Simulation summary

tetragonal cesium rubidium rhenium oxide CsRb2ReO4 [I-4, no. 82], ε_[110] = -2.4%, uniaxial by PET-OMAD-S (machine-learned potential) -> E_strain 0.986 meV atom⁻¹, σ_uniaxial (tensile > 0) -0.705 GPa
monoclinic intermetallic Fe2CoMn3 [P2/m, no. 10], external pressure of 4 GPa by MEAM (force field) -> volume per atom 12 Å³ per atom
orthorhombic intermetallic CaMg2Ru [Cmcm, no. 63] by PBEsol -> mean density of states in a window of roughly ±0.2 eV centred on EF 0.491 states/eV per atom
TaNbC2 [P-6m2], at 20 GPa by r²SCAN -> lowest Γ-point phonon frequency excluding acoustic modes (imaginary reported as negative) 174.9 cm^-1